DFT results

Crystal, Space group, System, Functional, Result, measured
Hg1 S1 Se1 Zn1, No. 160, +1% biaxial strain in the (0001) plane, Stillinger-Weber (force field), min. optical phonon freq. at Γ (imag. as negative) 74.93 1/cm, -
LiLaSn2O6, I-42m, -, SevenNet-l3i5 (machine-learned potential), min. optical phonon freq. at Γ (imag. as negative) -203.3 1/cm, -
intermetallic CuNiAl3, No. 156, -, SevenNet-0 (machine-learned potential), min. optical phonon freq. at Γ (imag. as negative) 109.6 1/cm, -
Ge1 O4 Zr1, No. 47, -, MACE-MPA-0 (machine-learned potential), min. optical phonon freq. at Γ (imag. as negative) 47.06 1/cm, -
WZ AlAs, -, -0.75% uniaxial strain along [1-100], GFN1-xTB (tight binding), min. optical phonon freq. at Γ (imag. as negative) 36.87 1/cm, -
alpha-Ge3N4, -, -, GGA-PBE, min. optical phonon freq. at Γ (imag. as negative) 112.0 1/cm, -
GaP (gallium phosphide), No. 166, -0.75% biaxial strain in the (0001) plane, GGA-PBEsol, min. optical phonon freq. at Γ (imag. as negative) 76.58 1/cm, -
ScInN2 (scandium indium nitride), No. 123, -, PET-OMat-S (machine-learned potential), min. optical phonon freq. at Γ (imag. as negative) 151.4 1/cm, -
In1 Sb1 Se2 Te1, No. 160, "+2% biaxial strain in the (0001) plane, other dimensions held", PBE+D3(BJ), min. optical phonon freq. at Γ (imag. as negative) 40.04 1/cm, -
SiGeC2, P-6m2, -0.75% biaxial strain in the (10-10) plane, rev-vdW-DF2, min. optical phonon freq. at Γ (imag. as negative) 47.25 1/cm, -
alpha-GaN, -, -, GGA-PBE, "min. optical phonon freq. at Γ (imag. as negative) 136.2 1/cm; orientationally averaged electronic relative permittivity ε_r,∞ 6.017; long-wavelength refractive index n_∞ averaged over polarisation directions 2.453", "electronic permittivity 5.5, refractive index 2.4 (hexagonal)"
Sc2InN3 (scandium indium nitride), No. 164, -, GGA-PBE, min. optical phonon freq. at Γ (imag. as negative) 112.7 1/cm, -